According to r2SCAN+rVV10, the reaction H2O(g) → OH* + H* (dissociative adsorption) at the two atoms of one dimer (bare As and bare As) on clean InAs(001)-β2(2×4) (the dimer is a top one, 2.96 nm² cell) (remark: not checked against measurements) has a reaction energy relative to the separated reactants of 1.26 eV.
At the r2SCAN+rVV10//rev-vdW-DF2 level, *SiH2Br2 → *SiH2Br + *Br over Mo(321) (remark: not checked against measurements) shows a reaction energy for separately adsorbed reactants and products of -3.60 eV.